At the PBEsol level, FeCo<sub>3</sub>B<sub>2</sub> (space group #42) shows a heat of formation of -0.32 eV atom⁻¹.
At the PET-OMAD-S (machine-learned potential) level, BaInP (space group #129) shows a heat of formation of -0.65 eV atom⁻¹.